With DFT-r2SCAN, we obtain for a (001)-oriented surface of nickel copper telluride (NiCuTe) in P4/nmm, tetragonal (17.3 Å slab) an average nearest-neighbor distance of 2.538 Å, a slab thickness between the outermost nuclei of 14.96 Å and a smallest interatomic separation of 2.468 Å. Calculations on the (001) surface of K2MoO2S2 in C2/c (8.2 Å film) with DFT-HSE06 yield an average nearest-neighbor distance of 2.161 Å, a slab thickness between the outermost nuclei of 7.492 Å and a smallest interatomic separation of 1.726 Å. Calculations on a two-dimensional crystal of TaMoS2Te2 in Pm, monoclinic (3 monolayers) with r²SCAN+rVV10 yield an average nearest-neighbor distance of 2.528 Å, a distance between the outermost atomic planes of 16.92 Å and an average layer-to-layer distance of 6.780 Å. Calculations on the (110) surface of Fe3Ge in Fm-3m (4.0 Å film) with DFT-r2SCAN yield an average nearest-neighbor distance of 2.421 Å, a slab thickness between the outermost nuclei of 2.624 Å and a smallest interatomic separation of 2.396 Å. With r²SCAN+rVV10, we obtain for a two-dimensional crystal of manganese cobalt nickel selenide (MnCoNiSe3) in P2_1/m, monoclinic (2 monolayers) (remark: doubtful) an average nearest-neighbor distance of 2.369 Å, a distance between the outermost atomic planes of 9.480 Å and an average layer-to-layer distance of 6.087 Å. With r²SCAN+D3(BJ), we obtain for a two-dimensional crystal of Zr2Sn3S5Se5 in Cm, monoclinic (2 monolayers) an average nearest-neighbor distance of 2.602 Å, a distance between the outermost atomic planes of 9.379 Å and an average layer-to-layer distance of 6.124 Å. Calculations on a (001)-oriented surface of Ba-In-Bi compound BaIn3Bi2 in C2/m, monoclinic (7.9 Å slab) with DFT-r2SCAN yield an average nearest-neighbor distance of 3.151 Å, a slab thickness between the outermost nuclei of 5.998 Å and a smallest interatomic separation of 2.906 Å. With DFT-r2SCAN, we obtain for ZrNbCAs (11-20) in P-3m1, trigonal (6.7 Å slab) an average nearest-neighbor distance of 2.290 Å, a slab thickness between the outermost nuclei of 5.671 Å and a smallest interatomic separation of 2.127 Å. With DFT-r2SCAN, we obtain for a (11-20)-oriented surface of hafnium nickel arsenide (HfNi2As2) in P-3m1, trigonal (5.9 Å slab) an average nearest-neighbor distance of 2.353 Å, a slab thickness between the outermost nuclei of 4.297 Å and a smallest interatomic separation of 2.239 Å. Calculations on a two-dimensional crystal of WSTe in R3m, rhombohedral (1 monolayer) with HSE06+D3 yield an average nearest-neighbor distance of 2.508 Å, a distance between the outermost atomic planes of 3.366 Å and a unit-cell parameter a of 3.316 Å. With DFT-PBEsol, we obtain for a (11-20)-oriented surface of Mn-Fe-Co compound Mn2Fe5Co in P3m1, trigonal (4.9 Å slab) (remark: doubtful: the cells may differ in a second way, such as a distortion that only some of them made, so their differences needn't come from the stated change) an average nearest-neighbor distance of 2.296 Å, a slab thickness between the outermost nuclei of 3.995 Å and a smallest interatomic separation of 2.223 Å. With DFT-HSE06, we obtain for Cs2PbCl2Br2 (100) in I4/mmm, tetragonal (8.4 Å slab) an average nearest-neighbor distance of 3.085 Å, a slab thickness between the outermost nuclei of 5.748 Å and a smallest interatomic separation of 2.758 Å.